Calculated properties

[DFT (PBEsol)] In2CuSn in Fm-3m, on the lattice of Ag2CuSn: mean distance to the nearest neighbour = 2.805 Å, mean distance from the In site to its 8 nearest neighbours = 2.805 Å